Simulation summary

With rev-vdW-DF2, we obtain for a 5-atom Pt cluster on monolayer MoS2 (unreacted with the surface) (remark: the same calculation in r2SCAN+rVV10 missed its lab check) an energy of the heaped or upright form less the flat-lying form of -1.18 eV.
Calculations on a 3-atom Ru cluster on bare monoclinic HfO2(-111) (unreacted with the surface) with rev-vdW-DF2 (remark: the same calculation in r2SCAN+rVV10 missed its lab check; the flat form isn't level) yield an energy of the heaped or upright form less the flat-lying form of 0.34 eV.
With DFT (r2SCAN), we obtain for Ca/V co-substituted wurtzite AlN with cation-site fractions of 16.7% Ca and 8.33% V (unstressed, disorder represented by a single Al₃₆Ca₈V₄N₄₈ quasirandom cell) (remark: the same calculation in HSE06 missed its lab check) a calculated electronic band gap (counting any defect levels) of 0.79 eV.
With r²SCAN+rVV10, we obtain for the reaction Si-O + H2 → Si-H + H-O of one molecule with one Si-O bond in Si₂₂C₂₂O₃₃H₆₆ supercell representing low-k OSG (SiCOH) with one terminal methyl per Si (reactant complex at a single typical site: bond length 1.63 Å, Si under attack with 3 O and 1 C neighbors, departing O with 2 Si neighbors and a bond angle of 133°) (remark: the glass is a bond-switching model) a Bader atomic charge Q of the attacked silicon centre of 3.15 e, an atoms-in-molecules (AIM) net charge of the leaving oxygen of -1.64 e, a Bader charge on the attacking H atom of the molecule of -0.02 e and a transferred-H Bader charge of 0.02 e.
Calculations on the O vacancy (V_O) in rhombohedral lanthanum aluminate [No. 167] (charge 0, atom: Al with 5 O at 1.88 to 1.90 Å, 1.9 Å from the defect) with HSE06 ΔSCF on r²SCAN geometries (remark: such values missed their lab check, which had only other elements) yield a ΔBE(Al 2p) vs. defect-free bulk of -0.44 eV.
With DFT (r2SCAN), we obtain for an O atom (bonded to 1 Ga and 2 Zn; 2.32 Å from the defect) at interstitial H (charge -1; as H on metal; nearest metals In at 1.7 Å, Ga at 2.6 Å, Zn at 2.7 Å, Ga at 2.8 Å and Zn at 3.1 Å) in amorphous In-Ga-Zn-O (In:Ga:Zn = 2:1:3) (remark: such values missed their lab check; a learned potential made the glass; usually not the lowest form at this charge; includes a lasting rearrangement of the glass) a ¹⁷O quadrupole coupling constant (C_Q) of 5.43 MHz and a η_Q of 0.28.
With ωB97M-V//ωB97X-D3(BJ), we obtain for the gas-phase reaction Hf(CH3O)(MeCp)2(CH3) + Si(NH2)4 → Hf(MeCp)2(CH3)(NH2) + Si(NH2)3(OCH3) (second reactant: a molecular model of an amino group; surface modeled: silicon nitride) (remark: not checked against measurements) an enthalpy of the singlet transition state for step 2 of 2 relative to the separated reactants at 298 K of 32.2 kJ/mol.
With optB86b-vdW on r²SCAN geometries, we obtain for silver impurity atoms dissolved in cubic titanium carbide (TiC) [No. 225] (chemical-potential range limited by precipitation of the pure elements or by vacancies forming spontaneously, without other compounds as competing phases) (remark: not checked against measurements) an activation energy for interstitial diffusion at equilibrium under Ti-rich conditions, referenced to the most stable site of 7.32 eV and an activation energy for interstitial diffusion at equilibrium under C-rich conditions, referenced to the most stable site of 6.46 eV.
With ωB97M-V/SMD//B3LYP-D4 with no outer waters, we obtain for [VO(C₂HO₄)(OH)(H₂O)₂]⁺ in aqueous solution (distorted octahedral, singlet, ligand bound by 2 carboxyl O, protonated at carboxyl O; ligand, in any protonation state: oxalate) a HOMO energy level (E_HOMO) of -11.283 eV, a LUMO eigenvalue (state may have diffuse character) of -1.642 eV, a continuum solvation energy of -373.6 kJ/mol and a magnitude of the dipole moment with the center of mass as origin of 14.11 D.
Calculations on Ir(MeCp)(chd) adsorbed on Ir(111) (chd: 1,3-cyclohexadiene) with rev-vdW-DF2 (remark: this method missed its lab check on binding energies) yield a ΔG_ads (harmonic approximation, 200 °C, 10 Pa) of 0.22 eV, a ΔG_ads (harmonic approximation, 300 °C, 10 Pa) of 0.51 eV and a ΔG_ads (harmonic approximation, 400 °C, 10 Pa) of 0.80 eV.
With HSE06 on r²SCAN+rVV10 geometries, we obtain for a 3-layer stack of GaS in AbbA CaaC AccA stacking (site letters run upward through the stack, cations lowercase and anions uppercase) (remark: not checked against measurements) a valence-band maximum (VBM) aligned to the vacuum above the slab (at a fraction 0.12 of the Γ→M line) of -6.353 eV, a VBM weight on layer 1 from the bottom of 25 %, a VBM weight on layer 2 from the bottom of 52 %, a VBM weight on layer 3 from the bottom of 23 %, a conduction band minimum at M relative to the top vacuum level of -3.705 eV and a proportion of the conduction-band-edge state localised in layer 1 from the bottom of 16 %.
With PBEsol ΔSCF on HSE06 geometries, we obtain for an O atom (bonded to 1 Si at 1.66 Å and 1 P at 1.66 Å with an angle of 148°; bonded to the added P; 0.1 Å into the Si from the Si/SiO2 interface at the channel's upper face) at a Si dangling bond (backed by two Si and one O) with P in place of the Si (charge 0; 0.5 Å into the Si from the Si/SiO2 interface at the channel's upper face) in a stack of HfO₂/SiO₂ on a (001)-oriented silicon substrate (remark: atoms' shifts narrowly missed their lab check; one small model of the interface; includes this model's interface dipole) a ΔBE of O 1s (reference: mean line inside the a-SiO₂ on top of the channel, defect absent) of -0.87 eV, an initial-state part of the O 1s shift (relative to the mean line inside the amorphous SiO2 on the channel's upper face without the defect) of 0.40 eV and a final-state (screening) part of the O 1s shift (relative to the mean line inside the amorphous SiO2 on the channel's upper face without the defect) of -1.27 eV.